1. cubic ordered Ta0.5Nb0.5Co3 in #225: DFT-r2SCAN DOS within ~0.4 eV of EF 0.835 states/eV per atom
2. cubic niobium lead silicide (Nb6PbSi) in #200: DFT (LDA) (remark: doubtful: the average over energy may be far from the value at the Fermi level itself, and can even change the other way) DOS within ~0.4 eV of EF 0.974 states/eV per atom
3. monoclinic nickel phosphorus trisulfide (NiPS3) in #12, C_i[0], 30-atom simulation cell: rev-vdW-DF2 (remark: doubtful) net spin magnetisation per cell 0.364 μ_B, maximum local spin moment 1.001 μ_B
4. (11-20)-oriented trigonal ordered Si1.5Ge0.5C surface in #156, thickness t = 4.9 Å: DFT-PBEsol calculated bandgap energy 0.00 eV
5. spinel GeFe2O4, Ga_Ge, 1-in-4 replacement: DFT-PBE lattice parameter a 8.458 Å, avg. dopant–NN distance (4 neighbors) 1.880 Å, relative change in volume per atom 0.149 %
6. B3 aluminum antimonide, Pb_Al, x_Pb = 6.25%: DFT-PBEsol lattice parameter a 6.212 Å, avg. dopant–NN distance (4 neighbors) 2.941 Å, relative change in volume per atom 2.124 %
7. monoclinic ordered PtS0.25Se1.75 in #6, free-standing 2D crystal, 1 layer thick: DFT-r2SCAN (remark: doubtful) E_vac − E_CBM 4.33 eV
8. (001)-oriented rocksalt yttrium nitride surface, thickness t = 4.9 Å: DFT (LDA) E_vac − E_CBM 2.70 eV
9. GdYSb2 in R-3m: PET-OMat-S (machine-learned potential) formation energy -1.17 eV/atom
10. SrPd2Ge2 in I4/mmm: DFT-PBEsol average volume per atom 19.4 Å³ per atom
11. Sr2TiSnO6 in I4/m, (100) surface, 5.7 Å film: DFT-PBE ionization energy 5.40 eV
12. trigonal TaWS2Se2 in #156, V_W[0], 24-atom cell, chemical potentials of the pure elements: PET-OMat-S (machine-learned potential) (remark: doubtful: it includes the strain energy of another functional's geometry) defect formation energy 4.83 eV
13. orthorhombic yttrium vanadium silicide (YVSi2) in #26, (110) slab, thickness t = 9.2 Å: DFT-PBEsol (remark: doubtful: it includes the strain energy of another functional's geometry) specific surface energy 1.29 J/m^2
14. monoclinic ordered Sc0.25In0.25Al0.5N in #10, V_Sc[0], 32-atom simulation cell: DFT-PBE maximum local spin moment 0.126 μ_B
15. InBiGaAlSb4 in I-4, (100) surface, 9.6 Å film: DFT-PBEsol mean nearest-neighbor separation 2.732 Å, film thickness (nucleus to nucleus) 9.206 Å, minimum nearest-neighbour distance 2.570 Å
16. (001)-oriented FeB-type hafnium monosilicide surface in #62, thickness t = 7.8 Å: PET-MAD-S 1.6 (machine-learned potential) specific surface energy 2.41 J/m^2